First-principles data

Within r²SCAN, orthorhombic Mn2CoNi [Pmmm] (under biaxial strain of +2.4% in the (010) plane) (remark: doubtful: the average over energy may be far from the value at the Fermi level itself, and can even change the other way) is found to have a near-Fermi-level density of states (DOS, window half-width ≈ 0.4 eV) of 0.760 states/eV per atom and a spin polarization near the Fermi level of -40.50 %.

Within PBE, orthorhombic Mn3Fe2SiC [Cmcm] is found to have a magnetic moment per atom of 0.70 μB per atom.